DFT results

* V_O with NH added, near the amorphous Al$_2$O$_3$/amorphous InGaZnO$_4$ interface, 0.7 Å into the a-InGaZnO$_4$ from interface 2: r2SCAN (remark: one site in one model; a lower structure may be missing; not checked against measurements) passivation reaction energy (negative if exothermic) exchanging atoms with N2 molecules and H2 molecules (Fermi level at mid-gap of amorphous InGaZnO4) 0.24 eV, passivation reaction energy (negative if exothermic) from NH3, releasing H2 (Fermi level at mid-gap of amorphous InGaZnO4) 1.23 eV